First-principles data

the gas-phase reaction LaF3 → LaF2 + F / r2SCAN-D4//PBE0-D3(BJ) (remark: not checked against measurements) / bond dissociation enthalpy at 298 K: 647.8 kJ/mol
LiTaO₃ (lithium tantalate) in R3c, No. 161, structure type LiNbO₃, compressive load ∥ [21̄1̄0], other σij = 0 / DFT (r2SCAN) / stiffness of the softest long-wavelength acoustic wave (at 14% compressive strain): 16.3 GPa